DFT results

uncovered (0001) face of ruthenium, band of the C-H stretch of CH3 bonded to Ru and Si (the 2nd highest in wavenumber of 3 such; one mode per cell) at the reacting site before the step Cl* + SiMe3* → SiMe3Cl (earlier: SiMe3Cl dissociates at its bond to Cl), lateral cell size 1.0 nm² by DFT-PBEsol (remark: not checked against measurements) -> infrared intensity per cell for polarization perpendicular to the surface 1.4 km/mol
dissociative ionization of gas-phase NiClBr by electron impact to give NiCl⁺ + Br + 2e⁻ by B2GP-PLYP-D3(BJ)//ωB97X-D3(BJ) (remark: not checked against measurements) -> reaction threshold energy from thermochemistry at 0 K 12.43 eV
molybdenum (Im-3m), N hopping between interstitial positions, exposed to NH3 and H2 at 1 bar each, extrapolated from infinite dilution, ignoring compound formation by r2SCAN + harmonic transition-state theory (remark: this method missed its lab check on diffusivities) -> log10 P (permeability in atoms/m/s, T = 100 °C) -4.2, log10 P (permeability in atoms/m/s, T = 400 °C) 8.3, log10 P (permeability in atoms/m/s, T = 800 °C) 14.2
reaction BC* → B* + C* on Si-terminated tetragonal WSi2(112) by optB88-vdW//rev-vdW-DF2 (remark: the same calculation in rev-vdW-DF2 missed its lab check; the surface itself rearranges) -> ETS − EIS, with the adsorbed reactant as initial state 1.76 eV